First-principles data

AlCa₂Si₃ (Imm2) by DFT (r2SCAN) => free-carrier plasma energy without interband screening 4.13 eV, lowest principal unscreened plasma frequency 3.28 eV, lowest volume plasmon energy E_p 14.47 eV, LSPR quality factor −ε′/ε″ (λ = 633 nm) 0.02, solar absorptance of an opaque sample 48 %, visible light transmittance of a 10 nm film 41 %
Co₂PdPtSi₂ (P4mm) by DFT (r2SCAN) => principal component of the electric field gradient at the cobalt site 1.24 ×10²¹ V/m², electric field gradient asymmetry η at the cobalt nucleus 0.38, Co NQCC (absolute value) 12.6 MHz, highest nuclear quadrupole resonance frequency of cobalt 2.66 MHz, principal component of the electric field gradient at the palladium site -5.00 ×10²¹ V/m², electric field gradient asymmetry η at the palladium nucleus 0.00